| formula | space group | system | method | result | experiment |
|---|---|---|---|---|---|
| Ca4Hg3Fe2O10 | R-3m | - | DFT (PBEsol) | largest atomic moment 3.09 μB; magnetisation 0.00 T | - |
| ZnBaOTe | P6_3mc | - | HSEsol | net magnetic moment 0.0 μB per atom | - |
| Sc2YCaO5 | Cmcm | - | DFT (PBE) | density 4.39 g/cm³; energy above competing phases 78 meV/atom; cohesive energy 6.54 eV/atom; states at Fermi level 0.29 per eV per atom | - |
| FeCsO2 | I-42d | - | r2SCAN+U+rVV10 | formation energy -1.8 eV per atom | - |
| TaCsS3 | Pnma | - | HSE06 hybrid DFT | calculated least direct gap 1.95 eV | - |
| BaAg2O4 | Fmmm | - | a learned potential, harmonic, on a structure that the potential relaxed and DFT didn't | lowest optical phonon at Γ (negative if imaginary) by a learned potential 82 cm⁻¹; highest phonon at Γ without the LO shift by a learned potential 609 cm⁻¹; lowest phonon among the waves that double the cell (negative if imaginary) by a learned potential 29 cm⁻¹; most imaginary phonon (negative, or 0 if there is none) by a learned potential 0 cm⁻¹; top of the phonon spectrum by a learned potential 696 cm⁻¹; mean phonon frequency by a learned potential 308 cm⁻¹ | - |
| CsBSe3 | Cc | - | r2SCAN+rVV10 | shear modulus 9 GPa; Young's modulus 23 GPa | - |
| BeCu4Ti | P-6m2 | - | r2SCAN meta-GGA | largest atomic moment 0.30 μB; magnetisation 0.00 T; size of the spin polarisation at Fermi level 0.0 %; lead of parallel spins over the best other order -1 meV per magnetic atom | - |
| LaHF2 | Fm-3m | no spin | DFT (PBE) | formation energy -2.8 eV per atom | - |
| N2H8NaCrF6 | Fm-3m | - | r2SCAN meta-GGA | formation energy -1.7 eV per atom | - |
| TlRh2La | P6_3/mmc | - | DFT (PBE) | volume 21 Å³ per atom | - |
| PdNa2S2 | Cmc2_1 | - | DFT (PBE) | volume 21 Å³ per atom | - |
| MnBaSbP | P4/nmm | - | r2SCAN meta-GGA | largest atomic moment 3.92 μB; magnetisation 0.00 T; size of the spin polarisation at Fermi level 0.0 %; lead of parallel spins over the best other order -399 meV per magnetic atom | - |
| Bi6Cd3Te2Cl8 | C2/m | - | HSE06 hybrid DFT | calculated least direct gap 1.49 eV | - |
| Ti7O12 | P-6 | - | DFT (PBE) | volume 9 Å³ per atom | - |
| Cr2GeAsO8 | Imm2 | - | r2SCAN meta-GGA | formation energy -1.9 eV per atom | - |
| AuRaH3 | P4/mbm | - | r2SCAN meta-GGA | net magnetic moment 0.0 μB per atom | - |
| AuSr2NaO4 | P4/mmm | - | r2SCAN meta-GGA | formation energy -2.0 eV per atom | - |
| lithium tetrafluoroborate | Cmcm | - | r2SCAN meta-GGA | electronic permittivity by r2SCAN 1.84 | - |
| PdPb5Bi4 | I-4 | - | DFT (PBE) | volume 32 Å³ per atom | - |
| ordered La2SnI0.5Cl1.5 | P3m1 | - | r2SCAN+rVV10 | calculated band gap 0.2 eV | - |
| RhRu3Sr2Si4 | P-4m2 | - | r2SCAN meta-GGA | formation energy -0.8 eV per atom | - |
| vanadium monoxide | Pmmn | element: V | PBEsol+U+V (U and V by linear response) | largest moment of an atom by PBEsol+U+V 2.25 μB | - |
| thallium bismuth selenide | Fd-3m | - | r2SCAN+rVV10 | mass that the first step takes up as O2 2.8 % | - |
| BiCaO2Cl | Cmcm | - | r2SCAN+rVV10 | volume 18 Å³ per atom | - |
| rubidium molybdate | R3m | - | r2SCANh | formation energy -2.1 eV per atom | Rb2MoO4 (C2/m): formation enthalpy = -1493.7 kJ/mol, or -2.2116 eV/atom |
| AuRbCl3 | I4/mmm | - | r2SCAN+rVV10 | formation energy -1.3 eV per atom | - |
| CdPoO3 | Cc | - | r2SCAN+rVV10 | calculated band gap 3.0 eV | - |
| dinitrogen trioxide | P2_12_12_1 | - | r2SCAN+D4 | formation energy 0.0 eV per atom | - |
| AcBr3 | P63/m | - | r2SCAN meta-GGA | formation energy -2.4 eV per atom | - |
| AlTcZr | Cmcm | - | r2SCAN meta-GGA | density 7.04 g/cm³; energy above competing phases -12 meV/atom; cohesive energy 5.74 eV/atom; states at Fermi level 0.72 per eV per atom | - |
| Co3H | P-3m1 | - | r2SCAN meta-GGA | formation energy 0.1 eV per atom | - |